clean α-Al2O3(0001) surface, ordered monolayer of the carboxylic acid C12H22O2 (R-COOH → RCOO* + H*, R = undec-10-enyl, H* on a surface anion), 3.41 molecules/nm², 2 per cell
functional: rev-vdW-DF2
remark: this kind of calculation missed its lab check; such tilts were far too large
average tail tilt angle from the surface normal: 53.5 °